DFT results

* Mg2Zn4SeTe5 [P3m1], neutral Zn-on-Mg antisite (site 1 of 2), 36-atom cell, from the pure elements: r²SCAN formation energy 0.93 eV
* MnFe6Ga6 [Immm], neutral iron vacancy (site 2 of 2), 26-atom cell, from the pure elements: GGA-PBEsol formation energy 1.62 eV
* Ba3Pd4Au4 [I-42m], neutral gold vacancy, 33-atom cell, from the pure elements: GGA-PBEsol formation energy 1.21 eV
* InAl4N5 [Imm2], neutral nitrogen vacancy (next to 3 Al and 1 In), 50-atom cell, from the pure elements: GGA-PBEsol formation energy 4.42 eV
* Ta2W3Mo3 [Pmm2], neutral interstitial oxygen, 32-atom cell, from the pure elements: GGA-PBEsol formation energy -0.71 eV
* NaTlS3 [Cm], neutral thallium vacancy, 30-atom cell, from the pure elements: r²SCAN formation energy 1.37 eV
* SrPdAuGa2 [Cmme], neutral palladium vacancy, 30-atom cell, from the pure elements: HSE (remark: doubtful: it includes the strain energy of another functional's geometry) formation energy 1.58 eV
* In5AsSb4 [Cm], neutral antimony vacancy (site 1 of 2), 30-atom cell, from the pure elements: GGA-PBEsol formation energy 2.20 eV
* K2NaInAs2 [C2/c], neutral In-on-K antisite, 24-atom cell, from the pure elements: r²SCAN formation energy 1.51 eV
* Ta2NbCN2 [Cm], neutral nitrogen vacancy (next to 4 Nb and 2 Ta), 36-atom cell, from the pure elements: GGA-PBEsol formation energy 4.15 eV
* LaAuS2 [Pc], neutral sulfur vacancy (next to 2 Au), 32-atom cell, from the pure elements: r²SCAN formation energy 2.36 eV
* Hf3NbCN2 [Imm2], neutral carbon vacancy, 35-atom cell, from the pure elements: HSE (remark: doubtful: it includes the strain energy of another functional's geometry) formation energy 1.18 eV
* HfNi4Al3 [R-3m], neutral antisite nickel on the hafnium sublattice, 32-atom cell, from the pure elements: HSE (remark: doubtful: it includes the strain energy of another functional's geometry) formation energy 1.11 eV
* Ta2Ir2AlSb [Fdd2], neutral antisite tantalum on the aluminum sublattice, 24-atom cell, from the pure elements: optB88-vdW (remark: doubtful: it includes the strain energy of another functional's geometry) formation energy 3.14 eV
* Co3Si [Pm-3m], neutral cobalt vacancy, 32-atom cell, Co-rich: r2SCAN+rVV10 formation energy 1.00 eV
* HfNb11 [C2/m], neutral niobium vacancy (site 5 of 5), 36-atom cell, Nb-rich: PET-MAD-S 1.6 (machine-learned potential) formation energy 2.60 eV